* InPd2Sr5 (space group Fmmm, orthorhombic), point defect Ca(Sr) (3-fold site), 1 in every 20 substituted: HSE DOS within ~0.4 eV of E_F 0.431 states/eV per atom